With DFT (r2SCAN), we obtain for Mn on an amorphous HfO2 substrate (remark: a learned potential made the glass; this method failed a lab check: effective work function on HfO₂) an effective gate work function φm,eff of 4.04 eV.
With r2SCAN+rVV10, we obtain for cubic NdPt2(111) on orthorhombic AuSn4(010) a work of separation (WoS) of 2.46 J/m2, a shortest interatomic distance across the interface of 2.60 Å and an interfacial contact potential of -0.320 eV.
With r2SCAN+rVV10, we obtain for Pna21 ZnSiN2(120) on P63/mmc LiNbO2(0001) a work of separation (WoS) of 1.41 J/m2, a shortest interatomic distance across the interface of 2.05 Å and an interface dipole Δ of 2.03 eV.
Calculations on a film of cubic InP(100) on orthorhombic Al4CO4(010) with r2SCAN+rVV10 with HSE06 band edges yield a band offset VBM(InP) − VBM(Al4CO4) of 2.90 eV and a band offset CBM(InP) − CBM(Al4CO4) of -0.931 eV.
With DFT (r2SCAN), we obtain for PaN [Fm-3m] an E_form of -1.8 eV per atom.
Calculations on monolayer WS2 on Ta(111) with r2SCAN+rVV10 yield a Wad (unrelaxed) of 1.72 J/m2, an interlayer distance of 1.97 Å, a contact work function of 3.89 eV and a vacuum level shift on adding the 2D layer of 0.524 eV.
Calculations on tetragonal TaMoN(001) on cubic PbS(100) with r2SCAN+rVV10 yield a shortest interatomic distance across the interface of 2.73 Å and an interface dipole Δ of -0.611 eV.
With r2SCAN+rVV10 with HSE06 band edges, we obtain for a film of orthorhombic RuP2(010) on orthorhombic Ta3N5(001) a band offset VBM(RuP2) − VBM(Ta3N5) of 0.950 eV and a band offset CBM(RuP2) − CBM(Ta3N5) of -0.239 eV.
Calculations on orthorhombic Bi2SiO5(110) on hexagonal MoS2(0001) with r2SCAN+rVV10 yield a work of separation (WoS) of 0.257 J/m2, a shortest interatomic distance across the interface of 3.07 Å and an interface dipole Δ of -0.359 eV.
With r2SCAN+rVV10 with HSE06 band edges, we obtain for a film of rhombohedral AlF3(01-12) on tetragonal TeO2(100) a band offset VBM(AlF3) − VBM(TeO2) of -5.32 eV and a band offset CBM(AlF3) − CBM(TeO2) of 1.30 eV.
With r2SCAN+rVV10, we obtain for Pmmn Ag3Sn(100) on Pmc21 AlInN2(100) [wurtzite (11-20)] (remark: this method failed a lab check: work of separation) a work of separation (WoS) of 1.61 J/m2.
Calculations on tetragonal PrOBr(001) on rhombohedral BaTiO3(11-20) with r2SCAN+rVV10 yield a work of separation (WoS) of 0.249 J/m2, a shortest interatomic distance across the interface of 2.87 Å and an interface dipole Δ of -0.125 eV.
Calculations on orthorhombic Ni2Si(001) on tetragonal TaO2(100) with r2SCAN+rVV10 yield a work of separation (WoS) of 1.95 J/m2, a shortest interatomic distance across the interface of 1.87 Å and an interfacial contact potential of -0.0161 eV.
Calculations on I-42d CuGaSe2(110) on Fd-3m MgSc2S4(110) with r2SCAN+rVV10 yield a work of separation (WoS) of 0.603 J/m2, a shortest interatomic distance across the interface of 2.26 Å and an interface dipole Δ of 0.306 eV.
With r2SCAN+rVV10, we obtain for Fm-3m Cu(111) on Pmmn TaNi3(100) a work of separation (WoS) of 4.38 J/m2, a shortest interatomic distance across the interface of 2.50 Å and an interfacial contact potential of -0.0816 eV.
With HSE06 with spin–orbit coupling, we obtain for an In0.1875Al0.6875Ga0.125As/Al0.75Ga0.25As0.8125P0.1875 heterostructure, strained to GaAs (001) a band offset CBM(Al0.75Ga0.25As0.8125P0.1875) − CBM(In0.1875Al0.6875Ga0.125As) of -0.0764 eV, a band offset VBM(In0.1875Al0.6875Ga0.125As) − VBM(Al0.75Ga0.25As0.8125P0.1875) of 0.174 eV, a computed bandgap of In0.1875Al0.6875Ga0.125As of 1.84 eV and a computed bandgap of Al0.75Ga0.25As0.8125P0.1875 of 1.94 eV.